First-principles data

MS1 run on tetragonal TaV5Si2 (P-4m2) finished: volume = 13.5 Å³/atom
DFT-r2SCAN run on La2Cu3ZnSn4 (P-4m2) finished: volume = 21.8 Å³/atom
PET-OMAD-S (machine-learned potential) run on Y2SnC (P63/mmc) finished: volume = 21.7 Å³/atom
PET-OMat-S (machine-learned potential) run on tetragonal WRu3CoSi5 (P4mm) finished: volume = 12.6 Å³/atom